According to optPBE-vdW, Hf1 Se2 Te2 Zr1 (Cm) (+3% biaxial strain in the (100) plane, other dimensions held) has an energy relative to the unstrained cell of 14.21 meV/atom and a mean in-plane stress, positive in tension of 2.601 GPa.
According to rMS-RPBEl, Ga5 In1 Sb6 (R3) (-2% biaxial strain in the (0001) plane) has an energy relative to the unstrained cell of 8.825 meV/atom and a mean in-plane stress, positive in tension of -2.444 GPa.
At the MACE-MPA-0+D3(BJ) (machine-learned potential) level, SmYO2Br2 (Imma) (+1% biaxial strain in the (001) plane) shows an energy relative to the unstrained cell of 1.663 meV/atom and a mean in-plane stress, positive in tension of 1.211 GPa.
At the PET-OMAD-S (machine-learned potential) level, Mg3ZnO4 (C2/m) (-0.75% biaxial strain in the (100) plane) shows an energy relative to the unstrained cell of 1.345 meV/atom and a mean in-plane stress, positive in tension of -3.044 GPa.
At the LDA level, tetrataenite (NiFe) (+3% uniaxial strain along [100]) (remark: doubtful) shows an energy relative to the unstrained cell of 8.792 meV/atom.
According to PBEsol, Ag2 Br4 Pb1 (C2/m) (+0.75% biaxial strain in the (010) plane) has an energy relative to the unstrained cell of 0.205 meV/atom and a mean in-plane stress, positive in tension of 0.129 GPa.
At the MACE-MPA-0 (machine-learned potential) level, Cu1 Ge3 La3 (Imm2) (-2% biaxial strain in the (001) plane) shows an energy relative to the unstrained cell of 7.611 meV/atom and a mean in-plane stress, positive in tension of -2.495 GPa.
At the TM level, Li3NbO4 (I4/mmm) (+1.5% biaxial strain in the (110) plane, other dimensions held) shows an energy relative to the unstrained cell of 2.955 meV/atom and a mean in-plane stress, positive in tension of 4.287 GPa.
At the CHGNet 0.3.0 (machine-learned potential) level, ilmenite LiNbO3 (+2% biaxial strain in the (11-20) plane, other dimensions held) shows an energy relative to the unstrained cell of 3.738 meV/atom and a mean in-plane stress, positive in tension of 2.416 GPa.
At the PBEsol level, NbAs (I41md) (-1.2% biaxial strain in the (100) plane) shows an energy relative to the unstrained cell of 4.091 meV/atom and a mean in-plane stress, positive in tension of -3.122 GPa.
At the r2SCAN+rVV10 level, In4 O8 Sn1 (C2/m) (-1.6% uniaxial strain along [001]) shows an energy relative to the unstrained cell of 1.182 meV/atom and a uniaxial stress, positive in tension of -1.638 GPa.
According to GFN1-xTB (tight binding), TiO2(B) (C2/m) (-0.5% uniaxial strain along [010]) has an energy relative to the unstrained cell of 0.147 meV/atom and a uniaxial stress, positive in tension of -0.905 GPa.
According to PET-MAD-S 1.6 (machine-learned potential), WC-type MoN (P-6m2) (+1.5% shear strain between [1-100] and [11-20]) has an energy relative to the unstrained cell of 0.839 meV/atom and a shear stress of 1.808 GPa.
According to PBEsol+D3(BJ), zinc-blende CdTe (F-43m) (+3% uniaxial strain along [001]) has an energy relative to the unstrained cell of 1.888 meV/atom and a uniaxial stress, positive in tension of 0.733 GPa.
At the rev-vdW-DF2 level, Al1 B1 N2 (Cm) (+0.5% biaxial strain in the (100) plane) shows an energy relative to the unstrained cell of 0.743 meV/atom and a mean in-plane stress, positive in tension of 2.722 GPa.
At the r²SCAN level, YGaAl2N4 (Pmm2) (+1.2% uniaxial strain along [010]) shows an energy relative to the unstrained cell of 0.748 meV/atom and a uniaxial stress, positive in tension of 1.576 GPa.
At the PBEsol level, chalcopyrite CuBSe2 (+3% uniaxial strain along [110], other dimensions held) shows an energy relative to the unstrained cell of 8.278 meV/atom and a uniaxial stress, positive in tension of 5.158 GPa.
According to PBEsol, Al1 Au4 Ca2 Ga1 Mg2 (C222) (-3% biaxial strain in the (010) plane) has an energy relative to the unstrained cell of 10.60 meV/atom and a mean in-plane stress, positive in tension of -2.839 GPa.
At the LDA level, AlSiCN (P3m1) (-1.2% biaxial strain in the (0001) plane) shows an energy relative to the unstrained cell of 5.167 meV/atom and a mean in-plane stress, positive in tension of -6.908 GPa.
According to r2SCAN+rVV10, GeBi2SeTe3 (R3m) (+3.6% biaxial strain in the (11-20) plane, other dimensions held) has an energy relative to the unstrained cell of 16.58 meV/atom and a mean in-plane stress, positive in tension of 2.084 GPa.
At the PBEsol level, Li1 Na1 O4 Te1 (I-4) (+2.4% uniaxial strain along [110], other dimensions held) shows an energy relative to the unstrained cell of 1.295 meV/atom and a uniaxial stress, positive in tension of 1.044 GPa.
According to r2SCAN+SOC, Li2TlAsI6 (R-3) (-1% uniaxial strain along [0001]) has an energy relative to the unstrained cell of 0.144 meV/atom and a uniaxial stress, positive in tension of -0.123 GPa.
According to r²SCAN, Cs2MgH4 (I4/mmm) (+1.6% uniaxial strain along [100], other dimensions held) has an energy relative to the unstrained cell of 0.541 meV/atom and a uniaxial stress, positive in tension of 0.548 GPa.
According to r²SCAN, monoclinic Ga2Se3 (+3% biaxial strain in the (010) plane) has an energy relative to the unstrained cell of 11.64 meV/atom and a mean in-plane stress, positive in tension of 2.345 GPa.
According to HSE06, Bi1 Ca1 (P63/mmc) (+1.6% biaxial strain in the (0001) plane) (remark: doubtful) has an energy relative to the unstrained cell of 4.755 meV/atom.
At the EAM (force field) level, C15 ZrCo2 (Fd-3m) (+1.6% uniaxial strain along [001], other dimensions held) shows an energy relative to the unstrained cell of 2.442 meV/atom and a uniaxial stress, positive in tension of 3.467 GPa.
According to BEEF-vdW, MgZnO2 (P4/mmm) (-3% uniaxial strain along [110]) has an energy relative to the unstrained cell of 5.257 meV/atom and a uniaxial stress, positive in tension of -5.689 GPa.
According to PBEsol, orthorhombic CsPbBr3 (-0.8% uniaxial strain along [001]) has an energy relative to the unstrained cell of 0.130 meV/atom and a uniaxial stress, positive in tension of -0.144 GPa.
At the r2SCAN+SOC level, Ag4 Au2 Nb1 S8 Ta1 (P-4m2) (-1% biaxial strain in the (001) plane) shows an energy relative to the unstrained cell of 1.046 meV/atom and a mean in-plane stress, positive in tension of -0.631 GPa.
At the PBEsol level, ordered InP0.75As0.25 (P3m1) (+0.8% uniaxial strain along [0001]) shows an energy relative to the unstrained cell of 0.561 meV/atom and a uniaxial stress, positive in tension of 0.865 GPa.
At the rVV10 level, Br1 I2 Lu1 (P21/m) (-0.75% biaxial strain in the (010) plane) shows an energy relative to the unstrained cell of 0.249 meV/atom and a mean in-plane stress, positive in tension of -0.224 GPa.
At the SevenNet-0 (machine-learned potential) level, Al2 As5 Ga2 In1 (I-4m2) (-3% uniaxial strain along [110]) shows an energy relative to the unstrained cell of 3.606 meV/atom and a uniaxial stress, positive in tension of -1.529 GPa.